Calculated properties

cubic perovskite TlNiF3, +2% biaxial strain in the (110) plane
functional: HSE06
density: 7.439 g/cm³
mean distance to the closest neighbouring atom: 2.231 Å
shortest Ni–neighbor distance in the first coordination shell: 2.063 Å
longest Ni–X distance (X = first-shell neighbor): 2.100 Å
out-of-plane strain ε⊥ for the (110) orientation: -1.627 %

HfMn2P2 (I4/mmm, No. 139)
functional: HSE06
mean density of states in a window of roughly ±0.2 eV centred on EF: 0.398 states/eV per atom
Voigt–Reuss–Hill shear modulus: 124.5 GPa
Hill Young's modulus EH: 317.0 GPa
c11: 408.4 GPa
c12: 142.4 GPa
c13: 152.2 GPa

CoGaGe (P4/nmm)
functional: LDA
remark: doubtful; without LO-TO splitting
highest phonon wavenumber at q = 0 (without LO–TO splitting): 290 1/cm

SrIn2O4 (Ama2), +0.75% biaxial strain in the (001) plane
functional: r2SCAN
hole conductivity effective mass (directional harmonic mean): 1.264 m_0
E_strain: 0.533 meV/atom
average of the two in-plane principal stresses (tension taken as positive): 0.839 GPa

lanthanum yttriate (R-3, No. 148), -0.75% biaxial strain in the (11-20) plane
functional: DD-PBE0
theoretical min. direct gap: 6.638 eV

Cu4Zr2Te5S (Cm, No. 8), +4.5% biaxial strain in the (001) plane
functional: TASK
theoretical min. direct gap: 0.880 eV

Y2IrCo3 (R-3m)
functional: HSE06
volume per atom: 16.9 Å3/atom

ZnCdMnNbO6 (P1, No. 1), spins alternating (001) planes
functional: PBEsol
volume per atom: 11.2 Å3/atom